{"formula": "Hf3Fe", "sg": "Pm-3n", "xc": "PBEsol+SOC", "remark": "not the ground state", "theoretical band gap [eV]": 0.00}
{"formula": "trigonal Zr₃Se₂Te₄", "sg": "P3̄m1, trigonal", "case": "-0.75% biaxial strain in the (0001) plane", "xc": "SOGGA", "theoretical band gap [eV]": 0.00}
{"formula": "CsCl-type CuZr", "case": "+4.5% uniaxial strain along [111], other dimensions held", "xc": "AM05", "theoretical band gap [eV]": 0.00}
{"formula": "SiH3Br", "sg": "Cmc21", "xc": "HSEsol", "theoretical band gap [eV]": 5.92}